{"compound": "V_O with added N near the a-HfO2/a-In2O3 interface", "system": "at a depth of 6.5 Å in amorphous In2O3 from interface 1", "method": "HSE06", "remark": "one site in one model; one charge is only metastable; the glass itself may hold the carrier; the defect moves or rebonds away from this site; includes a wider rearrangement of the stack; an unsure charge correction; its depth differs with its charge; this method missed its lab check", "thermodynamic charge-state transition energy (+5/+4) measured from the valence band top of amorphous In2O3 [eV]": 2.60}
{"compound": "hydroxylated rutile SnO2(110), with 4.7 terminal OH and 4.7 bridging OH per nm²", "system": "reaction OH* + N2H4 → NHNH2* + H2O (surface group's replacement), 1.29 nm² cell", "method": "r²SCAN+rVV10", "remark": "charge probably enters the slab's conduction band, so it's sensitive to the k-mesh and method; sensitive to the slab's thickness", "transition-state interatomic distance of the H–O bond made in the reaction [angstrom]": 1.00, "transition-state interatomic distance of the Sn–N bond made in the reaction [angstrom]": 3.33, "d(N–H) at the TS (bond cleaved) [angstrom]": 1.64, "d(Sn–O) at the TS (bond cleaved) [angstrom]": 3.12, "νi(TS), lower bound [cm^-1]": 127}
{"compound": "amorphous In-Ga oxide (In:Ga = 1:1)", "system": "O atom (bonded to 2 In and 2 Ga; 3.89 Å from the defect) at interstitial H (charge -1; as a hydroxyl; nearest metals Ga at 2.3 Å, Ga at 2.6 Å, In at 2.6 Å, Ga at 2.6 Å and In at 2.7 Å)", "method": "HSE06 on r²SCAN geometries", "remark": "such values missed their lab check; a learned potential made the glass; metals trap two of the electrons, and in HSE06 such forms are almost never as stable as charge +1; includes a lasting rearrangement of the glass", "¹⁷O C_Q [MHz]": -2.14}
{"compound": "Mo3Al", "space_group": "Pm-3n", "system": "calcium substitutional on aluminum", "method": "RPBE on r²SCAN geometries", "remark": "not checked against measurements", "heat of solution of calcium (references: bulk Ca and bulk Al) [eV]": 4.73}
{"compound": "Rh(EtCp)(cod) adsorbed on Rh(211) precovered with 11.2 H per nm²", "system": "1.78 nm² cell, cod: 1,5-cyclooctadiene", "method": "optB88-vdW//rev-vdW-DF2", "remark": "the same calculation in rev-vdW-DF2 missed its lab check on clean surfaces; an adsorbate's ring lies on the surface, and has nearly left its metal; an adsorbed state may be short-lived", "shift in adsorption energy vs. the clean surface (positive if weaker) [eV]": 0.90}
{"compound": "RuSi", "space_group": "Pm-3m", "system": "vacancy-mediated migration of gallium, on the Ru sublattice, in a pair with one Ru vacancy", "method": "RPBE on r²SCAN geometries", "remark": "not checked against measurements; may not be converged with the cell's size", "binding energy of the solute–vacancy pair (positive values mean binding) [eV]": 0.24}
{"compound": "Pd in place of one Mo atom 2.4 Å below the Si-terminated Mo3Si(110) surface", "method": "RPBE on rescaled rev-vdW-DF2 geometries", "remark": "the same calculation in rev-vdW-DF2 missed its lab check on pure metals", "Pd_Mo defect formation energy with chemical potentials from solid Pd and solid Mo [eV]": 0.91, "seg. energy (ref. like site at depth 4.1 Å, negative favors this site) [eV]": -0.36}
{"compound": "amorphous Al2O3 with a surface fluorine density of 7.2 nm⁻²", "system": "O atom (bonded to H and O, and to Al of the surface) of intact adsorbed H2O2, at a coverage of 0.90/nm²", "method": "r²SCAN+rVV10", "remark": "one small patch, and a learned potential made the glass; the surface is metastable, as it has a lower form; a bond of the surface opens", "d(O–H) [angstrom]": 0.97, "interatomic distance between bonded O atoms [angstrom]": 1.44, "O(adsorbate)-Al(surface) bond distance [angstrom]": 1.95, "height above the topmost non-hydrogen atom of the adsorbate-free surface [angstrom]": 0.1}
{"compound": "amorphous In-Ga-Zn oxide (In:Ga:Zn = 4:1:1)", "system": "Ga atom (neighbours O at 1.79, 1.86, 1.87 and 1.89 Å; nearest metal Ga at 2.91 Å), defect-free, quenched sample 6", "method": "LAK ΔSCF on r²SCAN geometries", "remark": "not checked against measurements; a learned potential made the glass", "Ga 2p binding energy relative to the average for gallium in the defect-free film [eV]": 0.15}
{"compound": "4H-SiC", "system": "vanadium substitutional on silicon neighboring antisite carbon on the silicon sublattice, most favourable atomic arrangement for each defect charge", "method": "r2SCAN", "remark": "not checked against measurements", "acceptor ionization energy (0/−1) [eV]": 1.81, "∂(ε(0/-1) − E_VBM)/∂P [meV/GPa]": 14, "pressure coefficient of the (0/-1) transition level relative to the conduction band, as depth below the CBM [meV/GPa]": -12}
{"compound": "α-cristobalite SiO2(101) with 4.9 single silanols per nm²", "system": "band of the symmetric Mo-Cl stretch of Cl bonded to Mo (one mode per cell) at the reacting site before the step O-MoCl4* + N2H4 → O-MoCl3(NHNH2)* + HCl (earlier: MoCl5 binds at O-H and loses Cl as HCl), 1.6 nm² cell", "method": "r²SCAN+rVV10", "remark": "not checked against measurements", "infrared intensity I⊥ (per cell, field perpendicular to the surface plane) [km/mol]": 19}
{"compound": "zircon-type HfSiO4", "system": "yttrium-yttrium pair (Y_Hf–Y_Hf), most favourable atomic arrangement for each defect charge", "method": "HSE06", "remark": "the pair may not be bound; not checked against measurements", "double acceptor level (−1/−2) above Ev [eV]": 0.80, "∂(ε(-1/-2) − E_VBM)/∂P [meV/GPa]": 1, "pressure coefficient of the (-1/-2) transition level relative to the conduction band, as depth below the CBM [meV/GPa]": 23}
{"compound": "bare monoclinic ZrO2(-111)", "system": "P atom (bonded to 3 H, and to Zr of the surface) of intact adsorbed PH3, coverage 0.75 per nm²", "method": "r²SCAN+rVV10", "d(P–H) [angstrom]": 1.41, "P(adsorbate)-Zr(surface) bond distance [angstrom]": 2.88, "height above the topmost non-hydrogen atom of the adsorbate-free surface [angstrom]": 1.7}
{"compound": "CoSi", "space_group": "P213", "system": "(110) cleavage, B20 type, cut across a 0.39 Å interlayer gap, Si-terminated on both halves", "method": "r2SCAN", "remark": "r2SCAN probably overstates the clean faces' magnetism", "maximum local magnetic moment at a rigid opening of 0.8 Å [μB]": 0.41, "maximum local magnetic moment at a rigid opening of 1.05 Å [μB]": 0.84, "maximum local magnetic moment at a rigid opening of 1.4 Å [μB]": 1.07, "maximum local magnetic moment at a rigid opening of 1.9 Å [μB]": 1.13, "maximum local magnetic moment at a rigid opening of 2.6 Å [μB]": 1.13, "maximum local magnetic moment at a rigid opening of 3.6 Å [μB]": 1.12}
{"compound": "reaction Co(EtCp)2* → Co(EtCp)* + (EtCp)* on Si-terminated CoSi2(111) precovered with 6.1 Co per nm²", "system": "lateral cell area: 1.49 nm²", "method": "harmonic transition-state theory on r²SCAN+rVV10//rev-vdW-DF2", "remark": "the same calculation in rev-vdW-DF2 missed its lab check on clean surfaces' barriers; may include the slab's own magnetism; the path may rise further; only an estimate, as no saddle converged; may be too fast, as any rise to the separated fragments isn't counted", "base-10 logarithm of the forward reaction rate constant in s⁻¹ at 200 °C": 2.0, "base-10 logarithm of the forward reaction rate constant in s⁻¹ at 300 °C": 3.8, "base-10 logarithm of the forward reaction rate constant in s⁻¹ at 400 °C": 5.2}
{"compound": "Sc:Hf0.75Zr0.25O2 in the non-polar Pbcn phase, with Sc on 12.5% of cation sites and compensating V_O on 3.12% of O sites", "system": "0 GPa, Hf21Zr7Sc4O62 quasirandom supercell, single configuration", "method": "r²SCAN+rVV10", "average AIM (Bader) charge of Sc [e]": 2.11, "average AIM (Bader) charge of Hf [e]": 2.73, "average AIM (Bader) charge of Zr [e]": 2.70, "average AIM (Bader) charge of O [e]": -1.36}
{"compound": "GaAs (F-43m) with Y on 6.25% of the Ga sites (1.4×10²¹ cm⁻³)", "system": "periodic array of neutral dopants, at the undoped r2SCAN lattice, no spin-orbit coupling", "method": "LAK on r²SCAN geometries", "remark": "not checked against measurements", "CB group velocity divided by that of the pristine host, corrected for supercell folding and taken at the level one electron per impurity atom would reach": 0.94, "unfolded CB spectral weight at EF assuming 1 e⁻ per dopant [%]": 69, "Y-projected weight of the conduction band at the EF expected for one electron per dopant [%]": 16, "pre-doping CB weight on the replaced atom at EF for 1 e⁻ per dopant [%]": 3.9}
{"compound": "Hf0.5Zr0.5O2(100) thin-film capacitor (tetragonal P42/nmc polymorph) with N-terminated TiN(111) electrodes at zero bias (short circuit)", "system": "8 cation planes thick, ordered alloy, clamped to the polar phase's lattice, pseudocubic indices, fourfold axis in the plane along the polar phase's long axis, rock-salt TiN strained to fit the film, abrupt single-domain model", "method": "PBEsol with a finer k-mesh on r²SCAN+rVV10 geometries", "remark": "not checked against measurements; the film didn't stay uniform, so its phase and any polarization are only the starting ones; an electrode reconstructed; an electrode reconstructed in the reference capacitor", "energy relative to the same capacitor with the film in the polar phase [meV per formula unit]": 48}
{"compound": "clean GaAs(110) slab", "system": "O atom (bonded to C and Si, and to Ga of the surface; one of 2 alike) of intact adsorbed Si(OEt)4, at a coverage of 0.74/nm²", "method": "r²SCAN ΔSCF on r²SCAN+rVV10 geometries", "remark": "not checked against measurements", "O 1s binding energy shift vs. O bound to C and Si in gaseous Si(OEt)4 [eV]": 0.50, "initial-state part of the O 1s shift (relative to O bonded to C and Si in gaseous Si(OEt)4) [eV]": 2.46, "final-state (screening) part of the O 1s shift (relative to O bonded to C and Si in gaseous Si(OEt)4) [eV]": -1.96}
{"compound": "monoclinic Ga2O3", "system": "vacancy-titanium pair (V_O–Ti_Ga), Ga site with 6 O neighbours at a mean 2.00 Å and O site with 4 Ga neighbours at a mean 2.01 Å, magnetic moment 1 μ_B at q = +2 and 0 μ_B at q = +1, metastable configuration at q = +1", "method": "HISS", "remark": "one charge is never the lowest (negative U); it has rearranged away from the named sites; the pair isn't bound at some charges; such values missed their lab check", "E_opt (vertical), electron photoionization to the conduction band from charge +1 [eV]": 3.52}
{"compound": "GaN(10-10) with NH2 singly capping each uppermost Ga and H singly capping each uppermost N, 2.0 NH2 per nm² of which are substituted by Cl", "system": "reaction NH2(surface) + 1/2 Cl2(g) → Cl(surface) + 1/2 N2(g) + H2(g), A = 0.99 nm² per surface cell", "method": "RPBE//r²SCAN+rVV10", "remark": "not checked against measurements", "integral reaction energy at this coverage, averaged from zero coverage [eV]": -1.19}
{"compound": "Ru substituting for Si at the coincidence interface of tetragonal MoSi2(110) with Si-terminated 3C-SiC(111)", "system": "1 solute per 0.71 nm², 4:9 surface unit cell match, twist angle 0.1°, SiC strain -2% and -2.3%", "method": "r2SCAN", "remark": "this method missed its lab check; an idealized interface, with no sites tried inside the SiC; may not be fully relaxed; includes a transfer of charge that parted faces wouldn't have", "Rice-Wang strengthening energy per solute atom (positive = strengthening, negative = embrittling), solute remaining on the SiC surface [eV]": 0.88, "ΔW_sep (solute on the SiC fracture surface) [J/m^2]": 0.20}
{"compound": "Mo", "space_group": "Im-3m", "system": "periodically ordered alloy containing 1 Rh_Mo per 16 Mo lattice sites, uncharged Mo15Rh ordered cell, symmetry Pm-3m, pulled along [100] under uniaxial stress", "method": "r2SCAN", "strain energy at 12.5% tensile strain [meV/atom]": 190.4, "strain energy at 13.8% tensile strain [meV/atom]": 218.1, "strain energy at 15% tensile strain [meV/atom]": 244.6}
{"compound": "acid hydrolysis of the Si–N bond in the silicon nitride cluster model Si(NH2)3-NH2 by H3O⁺ in aqueous solution", "system": "microsolvated with 1 extra H2O, 1 mol·L⁻¹ etchant, associative (via adduct)", "method": "PBE0-D3(BJ)/SMD//B3LYP-D4", "remark": "this method missed its lab check; the change with temperature is unreliable; with so few waters the barrier may be far off; ωB97M-V's Si-N barriers are far below those from measured etch rates", "log10(k_Eyring/s⁻¹) per bond at 80 °C with 1 mol/L etchant": 7.8, "log10(k_Eyring/s⁻¹) per bond at 160 °C with 1 mol/L etchant": 9.0}
{"compound": "amorphous Ga-Zn oxide (Ga:Zn = 2:1)", "system": "nearest metal to an H on metal at an O vacancy holding two H (charge +2)", "method": "LAK ΔSCF on r²SCAN geometries", "remark": "not checked against measurements; a learned potential made the glass; without the cell's charged background, about 0.2 eV higher per unit of positive charge; most sites include a lasting rearrangement of the glass", "average Ga 2p binding energy shift for 7 sites occupied by Ga, with respect to the Ga average in the defect-free film [eV]": 0.30, "lowest shift in Ga 2p core-electron binding energy (ΔCEBE) among 7 gallium sites, measured from the gallium mean in the defect-free film [eV]": -0.06, "maximum ΔEB(Ga 2p) over 7 Ga-occupied sites, referenced to the mean for Ga in the defect-free film [eV]": 0.81, "Ga 2p core-level shift (CLS) from the mean Ga 2p binding energy of the defect-free film, averaged over the 4 sites with 3 O and 1 H nearest neighbours [eV]": 0.19, "Ga 2p core-level shift (CLS) from the mean Ga 2p binding energy of the defect-free film, averaged over the 3 sites with 4 O and 1 H nearest neighbours [eV]": 0.45}
{"compound": "hydroxylated monoclinic HfO2(-111), with 2.3 terminal OH and 2.3 bridging OH per nm²", "system": "C atom (bonded to 3 H and Si; one of 3 alike) of intact adsorbed SiMe3(OH), coverage 0.76 per nm²", "method": "PBEsol ΔSCF on r²SCAN+rVV10 geometries", "remark": "its lab check passed, but had no case like this", "C 1s binding energy (referenced to the vacuum level of the adsorbate-free surface, calibrated to one measured line) [eV]": 289.39}
{"compound": "aqueous conversion of [Hf(C5H7O2)2(H2O)4]²⁺ (square antiprismatic, singlet, ligand bound by 4 carbonyl O) to [Hf(C5H7O2)2(H2O)3]²⁺ (capped trigonal prismatic, singlet, ligand bound by 4 carbonyl O)", "system": "balanced by liquid water; ligand, in any protonation state: acetylacetonate", "method": "LC-ωPBE-D3(BJ)/SMD//B3LYP-D4 with no outer waters", "remark": "not checked against measurements", "standard free energy change ΔG° at 25 °C [kJ mol⁻¹]": 0.0}
{"compound": "Si3H8* → SiH3SiH2* + SiH3* on C54-TiSi2(111) (Si-terminated) with 10.3 CH3/nm² preadsorbed", "system": "lateral cell area: 1.36 nm²", "method": "optB88-vdW//rev-vdW-DF2", "remark": "the same calculation in rev-vdW-DF2 missed its lab check on clean surfaces' barriers; the layer has a lower arrangement that the search missed; the surface itself rearranges; may include a further rebuilding of the surface; only an estimate, as no saddle converged; it binds differently on the clean surface", "TS energy shift, covered minus clean surface, gas-referenced [eV]": 2.79}
{"compound": "reaction HN(CH3)2* → N(CH3)2* + H* on Al-terminated γ-TiAl(110) precovered with 8.8 C per nm²", "system": "lateral cell area: 1.37 nm²", "method": "RPBE//rev-vdW-DF2", "remark": "the layer has a lower arrangement that the search missed; the surface itself rearranges; counts from the reactant's rearranged layer; may include a further rebuilding of the surface; the layer is metastable", "TS energy shift, covered minus clean surface, gas-referenced [eV]": -1.19}
{"compound": "an extra Ga atom in amorphous Ta40W35Si25", "system": "relaxed from the largest voids, mean over sites", "method": "RPBE on r²SCAN geometries", "remark": "the same calculation in r2SCAN missed its lab check; a learned potential made the glass; other atoms move most in some hops; some hops don't start from their lowest state; the glass settled further at some sites; single hops understate the barrier to diffusion", "migration barrier of the lowest-energy single hop, relative to its starting site [eV]": 1.11}
{"compound": "Si0.5Ge0.5(100)-(2×1):H (one H per dimer atom)", "system": "etch step F2(g) → F (on a further Si) + F (on the site's own Ge), with the surface's Si-Ge and Ge-Si parted, and Si-Ge formed (the first reaction of F2 near the Ge-Ge back bond of (*Ge)(*Si)(*SiH)GeH), at a site with one Ge that starts bonded to H at 1.54, Si at 2.40, Si at 2.46 and Ge at 2.44 Å, 1.22 nm² cell", "method": "r²SCAN+rVV10", "remark": "one random arrangement of the alloy", "change in outward dipole moment per cell from the initial surface to the adsorbed products [e Å]": -0.29}
{"compound": "amorphous InGaZnO_x (In/Ga/Zn molar ratio 2/1/2)", "system": "In atom (bonded to 4 O; to 5 O without the defect; 3.54 Å from the defect) at an O vacancy holding two H (charge +2; as one H on metal and a hydroxyl; the missing O was bonded to 1 In, 1 Ga and 1 Zn; nearest metals Ga at 1.7 Å, In at 2.3 Å, Zn at 2.4 Å, In at 3.3 Å and Zn at 3.4 Å)", "method": "r2SCAN", "remark": "such values missed their lab check, which had only other elements; a learned potential made the glass", "¹¹⁵In nuclear quadrupole coupling constant (C_Q) [MHz]": 276, "electric-field-gradient (EFG) asymmetry η": 0.37}